Calculated properties

r2SCAN+rVV10 run on Lu-substituted polar orthorhombic Hf₀.₅Zr₀.₅O₂ with Lu on 6.25% of cation sites and 1.56% of the O sites vacant to compensate it, film orientation (001), biaxial strain -2%, one Hf₁₅Zr₁₅Lu₂O₆₃ SQS, switching path: uniform, via tetragonal finished: volume per cation at the transition state = 32.81 Å3, calculated energy band gap (at the transition state) = 4.15 eV
optB88-vdW//rev-vdW-DF2 run on reaction Rh(C2H4)2(acac)* → Rh(CH3C(O)CHC(CH2)O)(C2H4)2* + H* on Rh(111) precovered with 10.2 O per nm², 1.57 nm² cell, acac: acetylacetonate (remark: the same calculation in rev-vdW-DF2 missed its lab check on clean surfaces' barriers; includes a transfer of charge that depends on the cell, and is probably overstated) finished: ETS − EIS, with the adsorbed reactant as initial state = 1.35 eV
HSE06 run on N on O's site with added H near the interface of amorphous SiO2 on amorphous InGaZnO4 (model 2), 3.5 Å into the amorphous InGaZnO4 from interface 2 (remark: one site in one model; the passivant doesn't stay bonded at the defect; its depth differs with its charge) finished: spin-only total magnetic moment of the supercell, charge state +4 = 2 μB, Hirshfeld spin on the main spin-bearing atom, N, q = +4 = 0.92 μB
r2SCAN+rVV10//rev-vdW-DF2 run on growth of solid Mo₅Si₃ from vapor-phase reactants (5 MoI₄ + 8 SiH₃CH₃ → Mo₅Si₃ + 5 SiI₄↑ + 8 H₂↑ + 8 CH₄↑) (remark: this method missed its lab check, putting depositions too far uphill) finished: electronic energy of reaction = -12.92 eV, Gibbs free energy change at 200 °C for gaseous reactants and products each at 1 bar = -15.58 eV, Gibbs free energy change at 300 °C for gaseous reactants and products each at 1 bar = -16.16 eV, Gibbs free energy change at 400 °C for gaseous reactants and products each at 1 bar = -16.73 eV